## Al2Fe3Si4 (Cmcm, No. 63), electrons
r²SCAN+SOC results
remark: The undoped crystal's own electrons and holes change the coefficient by 10 μV/K or more up to 10²¹ per cm³ at 300 K, up to 10²¹ at 600 K and up to 10²¹ at 900 K, and the second set's often at heavier doping and lower temperature too. Those values, of which some even have their sign reversed, hang on the overlap, and on giving electrons and holes the same relaxation time
Seebeck coefficient (1e+18 cm⁻³ doping, 900 K): 5 μV K⁻¹
Seebeck coefficient (1e+19 cm⁻³ doping, 900 K): 5 μV K⁻¹
Seebeck coefficient (1e+20 cm⁻³ doping, 900 K): 6 μV K⁻¹
Seebeck coefficient (1e+21 cm⁻³ doping, 900 K): 8 μV K⁻¹

## Sr3P6O6N8 (P-3), electrons
HSE06+SOC results
Seebeck coefficient (1e+18 cm⁻³ doping, 900 K): -630 μV K⁻¹
Seebeck coefficient (1e+19 cm⁻³ doping, 900 K): -433 μV K⁻¹
Seebeck coefficient (1e+20 cm⁻³ doping, 900 K): -248 μV K⁻¹
Seebeck coefficient (1e+21 cm⁻³ doping, 900 K): -110 μV K⁻¹

## Na3B3O4(OH)4 (Cc), holes
r²SCAN+SOC results
remark: The holes are so heavy that they may hop rather than move in bands, which the calculation assumes
Seebeck coefficient (1e+18 cm⁻³ doping, 900 K): 849 μV K⁻¹
Seebeck coefficient (1e+19 cm⁻³ doping, 900 K): 650 μV K⁻¹
Seebeck coefficient (1e+20 cm⁻³ doping, 900 K): 452 μV K⁻¹
Seebeck coefficient (1e+21 cm⁻³ doping, 900 K): 252 μV K⁻¹

## BiAsS3 (Pnma, No. 62), electrons
r²SCAN+SOC results
remark: The undoped crystal's own electrons and holes change the coefficient by 10 μV/K or more up to 10¹⁸ per cm³ at 900 K, and the second set's often at heavier doping and lower temperature too. Those values hang on the gap, and on giving electrons and holes the same relaxation time. r2SCAN usually makes a gap too narrow. HSE06 gives these bands a gap of 1.29 eV
Seebeck coefficient (1e+18 cm⁻³ doping, 900 K): -462 μV K⁻¹
Seebeck coefficient (1e+19 cm⁻³ doping, 900 K): -410 μV K⁻¹
Seebeck coefficient (1e+20 cm⁻³ doping, 900 K): -222 μV K⁻¹
Seebeck coefficient (1e+21 cm⁻³ doping, 900 K): -78 μV K⁻¹